Simulation summary

## C6H17SbN2O5 [P-1]
MACE-MPA-0+D3(BJ) (machine-learned potential) results
formation enthalpy: -0.59 eV/atom